First-principles data

La3CuZrS7 (P63), -1.2% biaxial strain in the (10-10) plane
functional: HSE06
calculated band gap: 2.81 eV

CdCaOS (P63mc)
functional: MN12-SX
calculated band gap: 2.72 eV

Pb7Se6Te (R3m)
functional: PBEsol
calculated band gap: 0.41 eV

MgCd3S2Te2 (Pmm2), -0.8% (100) biaxial strain
functional: DD-RSH-CAM
calculated band gap: 1.85 eV

CO2 (carbon dioxide) (Pbcn)
functional: DD-r2SCANH
calculated band gap: 12.04 eV

W3NbSe5Te3 (P3m1), uniaxially strained by +1.5% along [0001]
functional: HSE06
calculated band gap: 0.00 eV

NbS2 (niobium disulfide) (R-3m), uniaxially strained by +4.5% along [1-100], zero transverse strain
functional: rVV10
calculated band gap: 0.00 eV
experimental value: unstrained NbS2 (phase not stated): band gap 0 eV (a metal, no gap)

CuCd2GaSe4 (Pmn21)
functional: M11
calculated band gap: 5.94 eV

Cd3HgS4 (R3m)
functional: MN15
calculated band gap: 2.75 eV

Na2HPSe4 (P1), constrained to the Cu2HPSe4 lattice
functional: LC-ωPBE
calculated band gap: 7.32 eV

Sn3Cu2AuPd6 (Pmmm)
functional: r2SCAN+SOC
calculated band gap: 0.00 eV

Bi2LaHg2Ag (P-3m1)
functional: HSE06
calculated band gap: 0.00 eV

GaZr4SiC2 (P-6m2), +2.4% equibiaxial strain in (10-10), other strain components zero
functional: PBEsol
calculated band gap: 0.00 eV

SnZnSe2 (P3m1), at 2 GPa
functional: GW (G₀W₀@HSE06)
calculated band gap: 0.83 eV

Ce2CuRuSi2 (P-4m2), +0.75% biaxial strain in the (001) plane
functional: PBEsol
calculated band gap: 0.00 eV

C10H4F3NO2S (P21/c), at 2 GPa
functional: optB88-vdW
calculated band gap: 2.65 eV

Hf2W2N3 (Imm2), -3% biaxial strain in the (010) plane
functional: LDA
calculated band gap: 0.00 eV

LiNbO3-type magnesium titanate (R3c), uniaxially strained by +1.5% along [1-100]
functional: DD-RSH-CAM
calculated band gap: 6.62 eV
experimental value: unstrained MgTiO3 (geikielite, R-3): band gap 3.7 eV

CrV2N (P63/mmc), constrained to the Ti2CrN lattice
functional: PBEsol+DMFT
calculated band gap: 0.00 eV

Mn2Ru5RhGa4 (Cm), +2% biaxial strain in the (010) plane
functional: PBEsol
remark: not the ground state
calculated band gap: 0.00 eV

Co4KRbTe4 (C2/m), NSP calculation
functional: LDA
calculated band gap: 0.00 eV

Lu2SiSe (R-3m), constrained to the Sc2SiSe lattice
functional: HSEsol+SOC
calculated band gap: 0.00 eV

Mn6ZnGe (P-6m2)
functional: PBEsol+SOC
calculated band gap: 0.00 eV

Mn3Si (trimanganese silicide) (Pm-3n), at 8 GPa
functional: PBEsol
calculated band gap: 0.00 eV
experimental value: Mn3Si (Fm-3m) at ambient pressure: band gap 0 eV (metallic, no gap)